First-principles data

| formula | system | method | remark | result |
|---|---|---|---|---|
| amorphous 1:4:1 indium-gallium-zinc oxide | O atom (bonded to 1 In and 2 Ga; 2.63 Å from the defect) at an O vacancy holding one H (charge -1; as H on metal; the missing O was bonded to 1 In and 2 Ga; nearest metals Ga at 1.7 Å, In at 1.8 Å, Ga at 2.3 Å, Ga at 3.2 Å and Ga at 3.3 Å) | HSE06 on r2SCAN geometries | such values missed their lab check; a learned potential made the glass; metals trap two of the electrons, and in HSE06 such forms are almost never as stable as charge +1 | ¹⁷O quadrupolar coupling constant C_Q 4.67 MHz |
| gas-phase reaction BMe2(SH) → BMe2 + SH | - | a collision-limit estimate on ωB97M-V//PBE0-D3(BJ) | not checked against measurements | upper limit of log10 k∞ (k∞ in s⁻¹) at 200 °C -32.6; upper limit of log10 k∞ (k∞ in s⁻¹) at 300 °C -23.7; upper limit of log10 k∞ (k∞ in s⁻¹) at 400 °C -17.4 |
| a Si dangling bond (backed by three O) near the interface of SiO2 on Si(111) (model 2) | 1.2 Å into the amorphous SiO2 from interface 1 | HSE06 hybrid DFT | one site in one model; one charge is only metastable; a nearby site is lower; a lower state of another sort isn't counted; this method missed its lab check | ε_vert(-1→0) − EV(Si) 0.42 eV; ionic relaxation energy in charge state 0 after a vertical transition from charge state -1 1.15 eV; configuration-coordinate difference ΔQ between the 0 and -1 charge states 2.8 amu^½ Å |
| OH⁻-mediated Ga–Sb bond scission in the GaSb model cluster GaCl₂(H₂O)-SbH₂ in water | hydrolysis in 1 M etchant with 3 extra explicit solvent waters | PBE0-D3(BJ)/SMD//B3LYP-D4 | this method missed its lab check; includes the metal's uptake of water; the metal may hold too few waters | Gibbs energy change ΔG for forming the prereaction complex from the separated reactants at 25 °C -61.3 kJ mol⁻¹; transition-state free energy at 25 °C for gallium–oxygen bond formation, gallium–antimony bond cleavage and 2 hydrogen transfers, referenced to infinitely separated reactants 108.2 kJ mol⁻¹; G_rel of the product complex (25 °C, reference: infinitely separated reactants) -38.3 kJ mol⁻¹ |